Crystal & Symmetry & Case & Functional & Strain energy Es [meV per atom] & Average in-plane stress (tensile positive) [GPa] \\
\hline
HfZr₂Co₃Zn₃In₃ & Imm2 & +1.5% biaxial (001) strain at constant perpendicular cell length & PET-MAD-S 1.6 (machine-learned potential) & 5.959 & 3.817 \\